SnMgPAs(010) (Cc, monoclinic) (8.5 Å thick) was studied in DFT-HSE06, where its surface energy equals 0.68 J m-2.
The (11-20) surface of CoPdNi4 (P3m1) (3.8 Å film) was studied in HSEsol (remark: doubtful: it includes the strain energy of another functional's geometry), where its surface energy equals 1.79 J m-2.
Within DFT-PBEsol, VInMgCl6(11-20) (P312, trigonal) (12.6 Å thick) is found to have a surface energy of 0.21 J m-2.
GaInAg2Te4(100) (I-42m, tetragonal) (9.4 Å thick) was studied in PET-OMat-S (machine-learned potential), where its surface energy equals 0.39 J m-2.
CaSbO4(110) (P-1, triclinic) (11.4 Å thick) was studied in DFT-HSE06, where its surface energy equals 0.77 J m-2.
Within DFT-PBEsol, RhZrAs(10-10) (P-62m, hexagonal) (5.7 Å thick) (remark: doubtful: the cells may differ in a second way, such as a distortion that only some of them made, so their differences needn't come from the stated change) is found to have a surface energy of 2.16 J m-2.
Within DFT-PBEsol, KO3Br(11-20) (R3m, rhombohedral) (8.9 Å thick) is found to have a surface energy of 0.17 J m-2.
SnRaLi2Se4(100) (I-42m, tetragonal) (10.7 Å thick) was studied in DFT-PBEsol, where its surface energy equals 0.39 J m-2.
GaTlSe2(100) (I4/mcm, tetragonal) (8.0 Å thick) was studied in DFT-PBEsol, where its surface energy equals 0.19 J m-2.
Within DFT-r2SCAN, GaAu5Ba2(100) (I4mm, tetragonal) (16.3 Å thick) is found to have a surface energy of 0.66 J m-2.
Within DFT-r2SCAN, Bi2CuTi4(101) (I4/mcm, tetragonal) (8.7 Å thick) is found to have a surface energy of 1.43 J m-2.
The (010) surface of In3GaPSb3 (Cm) (11.1 Å film) was studied in SevenNet-l3i5 (machine-learned potential), where its surface energy equals 0.37 J m-2.
Within DFT-HSE06, Cu2Ce2Mg(100) (P4/mbm, tetragonal) (3.9 Å thick) (remark: doubtful: it includes the strain energy of another functional's geometry) is found to have a surface energy of 1.03 J m-2.
Within r²SCAN+rVV10, Sn3AuNi(001) (P21/c, monoclinic) (8.4 Å thick) is found to have a surface energy of 0.70 J m-2.
Within DFT-PBEsol, ReO3(10-10) (P6/mmm, hexagonal) (15.4 Å thick) is found to have a surface energy of 1.08 J m-2.
The (100) surface of CaRuCoSi2 (I-4m2) (8.0 Å film) was studied in WC (remark: doubtful: it includes the strain energy of another functional's geometry), where its surface energy equals 2.15 J m-2.
Within AM05, Co2Rh(100) (P4/nmm, tetragonal) (3.9 Å thick) (remark: doubtful: it includes the strain energy of another functional's geometry) is found to have a surface energy of 2.96 J m-2.
Within DFT-HSE06, the (11-20) surface of BaCeN2 (P63/mmc) (3.6 Å film) is found to have a surface energy of 0.48 J m-2.
Within r²SCAN+SOC, the (110) surface of TiRu2Ge (Fm-3m) (6.4 Å film) is found to have a surface energy of 2.42 J m-2.
Within DFT-r2SCAN, MoGaO4F(100) (P4/nmm, tetragonal) (16.9 Å thick) (remark: doubtful: it includes the strain energy of another functional's geometry) is found to have a surface energy of 0.50 J m-2.
Within DFT (LDA), Pd3Ca2Sb(10-10) (P63/mmc, hexagonal) (4.8 Å thick) (remark: doubtful: it includes the strain energy of another functional's geometry) is found to have a surface energy of 1.33 J m-2.
Within DFT-PBEsol, Cu2MgO3(010) (Pmmn, orthorhombic) (14.0 Å thick) is found to have a surface energy of 1.42 J m-2.
The (10-11) surface of Mg4Au2In (R-3m) (7.9 Å film) was studied in rev-vdW-DF2 (remark: doubtful: it includes the strain energy of another functional's geometry), where its surface energy equals 0.86 J m-2.
SnLiRbCl6(11-20) (P312, trigonal) (13.0 Å thick) was studied in HSE12 (remark: doubtful: it includes the strain energy of another functional's geometry), where its surface energy equals 0.21 J m-2.
The (100) surface of RbCl2 (I4/mmm) (4.5 Å film) was studied in DFT-r2SCAN, where its surface energy equals 0.23 J m-2.
PtSn4-type Sn4Ir(010) (23.0 Å thick) was studied in DFT-PBEsol, where its surface energy equals 0.70 J m-2.
RuTa2(001) (I4/mmm, tetragonal) (9.7 Å thick) was studied in DFT-HSE06 (remark: doubtful: it includes the strain energy of another functional's geometry), where its surface energy equals 4.12 J m-2.
Within MS-B86bl, AlIn3Sb4(11-20) (P3m1, trigonal) (6.8 Å thick) (remark: doubtful: it includes the strain energy of another functional's geometry) is found to have a surface energy of 0.35 J m-2.
Pd2HfSi2(100) (I4/mmm, tetragonal) (7.8 Å thick) was studied in WC (remark: doubtful: it includes the strain energy of another functional's geometry), where its surface energy equals 1.97 J m-2.
ZnBa3N2O(110) (P4/mmm, tetragonal) (14.4 Å thick) was studied in DFT (LDA) (remark: doubtful: it includes the strain energy of another functional's geometry), where its surface energy equals 0.56 J m-2.
The (10-10) surface of Cu4Zn3Al2 (P-3m1) (10.8 Å film) was studied in PET-OMat-S (machine-learned potential), where its surface energy equals 1.08 J m-2.
Within optPBE-vdW, AlInCu2Te4(100) (I-42m, tetragonal) (6.1 Å thick) (remark: doubtful: it includes the strain energy of another functional's geometry) is found to have a surface energy of 0.48 J m-2.